Computed values

| Compound | System | Functional | Remark | new hafnium–fluorine bond length in the product [Å] |
|---|---|---|---|---|
| pristine amorphous HfO₂ surface | etch step *Hf + *OH + HF(g) → *Hf-F + H2O(g) (HF turning OH into H2O; once the site has reacted with 1 HF), 1.19 nm² cell | r²SCAN+rVV10 | one patch of a glass that a learned potential made | 2.14 |